[r2SCAN meta-GGA] InAl₂C (P6₃/mmc): cell volume per atom = 14.8 A^3/atom
[r2SCAN meta-GGA] ScGeBiTe₄, sheet (remark: doubtful): ionization potential = 6.02 eV
[HSE06 hybrid DFT] In₂Ga₃As₃Sb₂ (I4̄m2), neutral vacant Ga site (next to 4 Sb), vs. pure elements, 30 atoms/cell (remark: doubtful: it includes the strain energy of another functional's geometry): formation enthalpy = 3.10 eV
[PBEsol+DMFT] Mn2Ag2AsS6 (C2/m), (110) surface, 5.1 Å film (remark: not the ground state): max. long-lived d moment (PM state) = 3.766 μ_B, largest equal-time local magnetic moment of any d shell = 3.911 μ_B
[r2SCAN meta-GGA] SrNbB₄ (Cmmm): D(E) averaged from about 0.4 eV below to about 0.4 eV above EF = 0.269 states/eV per atom
[HSE06 hybrid DFT] Be₃CdZn₂Te₆ (P3m1): computed widest band gap in the vicinity of the Fermi level = 2.104 eV, computed energy gap between occupied and unoccupied states = 2.104 eV
[DFT (PBEsol)] MgLa₃Ce₃Sn (P4̄m2): cell volume per atom = 28.4 A^3/atom
[DFT-LDA] (010) Ni₃CuSn₃ surface (Cm), 4.0 Å slab: computed band gap = 0.00 eV
[optB88-vdW] WReS₄, sheet: electron work function = 4.56 eV
[N12] WMoGe₂Si₂ (Amm2) (remark: doubtful: it includes the strain energy of another functional's geometry): ΔHf = -0.46 eV/atom
[r2SCAN meta-GGA] Zn₃Al₃Ga₂ (R3̄m): cell volume per atom = 15.8 A^3/atom
[optB86b-vdW] Co₆Pd (R3̄m): D(E) averaged from about 0.4 eV below to about 0.4 eV above EF = 1.116 states/eV per atom, spin polarization near the Fermi level = -61.50 %, maximum spin magnetic moment on a single atom = 1.693 μ_B